DFT results

Calculations on iridium hopping between interstitial positions in Ta (space group Im-3m) with optB86b-vdW on r²SCAN geometries (remark: the same calculation in r2SCAN missed its lab check) yield a height of the highest saddle point above the substitutional configuration of the diffusing atom of 4.76 eV. Calculations on nickel hopping between interstitial positions in W (space group Pm-3n) with DFT (r2SCAN) (remark: this method missed its lab check) yield a height of the highest saddle point above the substitutional configuration of the diffusing atom of 4.80 eV.